Q: What does ωB97M-V//r2SCAN+rVV10 give for the reaction Zr(CH3COO)2* + CH3COOH(g) → Zr(CH3COO)3* + H* (on O) at a top Zr atom (originally bonded to 6 O) on bare m-ZrO2(-111) surface (1.33 nm² surface cell) (remark: not checked against measurements; a state may be metastable)?
A: The ligand-uptake reaction energy is -2.01 eV.